Simulation summary

Compound; Space group; Case; Theory; Remark; Result
m-ZrO2; -; defect pair of oxygen-site fluorine and zirconium-site magnesium, charge 0, spin 1/2, on the O site with 3 Zr at a mean 2.09 Å, about C1 symmetry, nucleus: Zr with 7 O at 2.03 to 2.26 Å, 2.2 Å from the atom with the most spin; DD-PBE0 on HSE06 geometries; this charge is never the stable one; "e²qQ/h (⁹¹Zr) 14.7 MHz; site spin magnetisation (Voronoi-cell integration) -0.012 electrons"
ordered Hf0.5Zr0.5O2; Pc, No. 7; defect pair of oxygen-site nitrogen and hafnium-site tungsten, polar orthorhombic phase, Hf and Zr in alternate (001) planes, charge 0, spin 1/2, on the O site with 2 Hf and 1 Zr at a mean 2.11 Å, about C1 symmetry, nucleus: Zr with 7 O at 2.04 to 2.28 Å, 3.4 Å from the atom with the most spin; PBEsol on HSE06 geometries; not checked against measurements; e²qQ/h (⁹¹Zr) -21.7 MHz
ZrSiO4; I41/amd; La on Zr's site next to interstitial H, charge -1, spin 1/2, about C1 symmetry, nucleus: Zr with 8 O at 2.15 to 2.36 Å, with the most spin; DD-PBE0 on HSE06 geometries; "not checked against measurements; this charge is never the stable one"; e²qQ/h (⁹¹Zr) -47.6 MHz